Computed values

When a (131)-oriented BaIrSb₂ surface [Cmcm, No. 63] is calculated with r²SCAN+rVV10, the surface energy σ is 0.8 J/m2.
We ran r²SCAN on the (230) surface of YMg4Cu [Cmmm] and found that its surface energy σ is 1.0 J/m2.
When the (01-12) surface of TiNbO3 [R-3] is calculated with r²SCAN, the surface energy σ is 1.2 J/m2.
When a (112)-oriented ZrRhGe surface [Pnma, No. 62] is calculated with r²SCAN, the surface energy σ is 1.9 J/m2.
When a (101)-oriented Ca₄Cu₃Ga surface [Pm, No. 6] is calculated with r²SCAN, the surface energy σ is 0.7 J/m2.
When a (011)-oriented Gd₂Zr₂O₇ surface [Ama2, No. 40] is calculated with r²SCAN, the surface energy σ is 1.0 J/m2.
We ran r²SCAN on the (100) surface of YScO3 [Pnma] and found that its surface energy σ is 1.4 J/m2.
When a (101)-oriented CuCrO₄ surface [P2₁, No. 4] is calculated with r²SCAN+U+rVV10 (remark: perhaps lowered by a distortion), the surface energy σ is 0.5 J/m2.
We ran r²SCAN on the (11-20) surface of Ba3Sr3In2Ir2O12 [R32] and found that its surface energy σ is 0.9 J/m2.
When a (010)-oriented Na₂Li₂Sr₂CaSi₂N₆ surface [Cm, No. 8] is calculated with r²SCAN, the surface energy σ is 0.8 J/m2.
We ran r²SCAN on the (331) surface of NbFeBeAl [F-43m] (no spin) (remark: may be polar) and found that its surface energy σ is 2.7 J/m2.
When a (0001)-oriented 1T-TaSe₂ surface [P3̄m1, No. 164] is calculated with r²SCAN+D4, the surface energy σ is 0.2 J/m2.